Simulation summary

[r2SCAN] S at the Σ3 (112)[1-10] symmetric tilt grain boundary in fcc Ir, 1.38 solute atoms per nm² (remark: this method missed its lab check): segregation energy from its most stable site in bulk Ir (negative if bound) (most stable site) = -1.17 eV